First-principles data

We ran HSE06 on Ta<sub>2</sub>EuK<sub>2</sub>O<sub>7</sub> (I4/mmm, #139) and found that its calculated E<sub>g</sub>^dir is 0.70 eV.